Formula; Symmetry; System; Method; Ionization energy [eV]
yttrium orthoniobate (001); No. 13; 7.9-Å-thick slab; PBE; 6.93
InScYN3 (110); No. 107; 9.4-Å-thick slab; PBEsol; 3.74
Hf3S3Te2Se; No. 157; 2D sheet, 1L; PBE+D3(BJ); 4.86
Al5N3As2 (100); No. 119; 3.5-Å-thick slab; PBE; 3.73
FeOCl-type titanium nitride bromide; -; 2D sheet, 2 monolayers; PBE+D3(BJ); 6.24
manganese tungsten oxide (001); No. 13; 10.0-Å-thick slab; PBEsol; 5.33
Al2GaP3 (100); No. 119; 3.9-Å-thick slab; PBE+D3; 5.72
ordered Mg0.5Zn0.5Cl2; No. 12; 2D sheet, 2 monolayers; LDA; 8.06